Calculated properties

| crystal | symmetry | case | theory | remark | result |
|---|---|---|---|---|---|
| TiVO4 | Pca21 | Sb-for-vanadium substitution (Sb(V)), on 1 of 8 sublattice sites | PBE0 | doubtful: the cells may differ in a second way, such as a distortion that only some of them made, so their differences needn't come from the stated change | calculated largest eigenvalue gap in the neighborhood of the Fermi level 2.605 eV; calculated E_gap (HOMO-LUMO) 2.605 eV |
| cubic CdO2 | Pa-3 | F substituting for O, 1 in 16 | rSCAN | doubtful: it includes the strain energy of another functional's geometry | substitutional energy -1.62 eV |